AlSc (Pm-3m, no. 221), Ar bound to the Al vacancy / r2SCAN (remark: not checked against measurements) / log10 of the vacancies per host atom needed to trap half of the Ar (100 °C) -46.2 / log10 of the vacancies per host atom needed to trap half of the Ar (400 °C) -26.1 / log10 of the vacancies per host atom needed to trap half of the Ar (800 °C) -16.8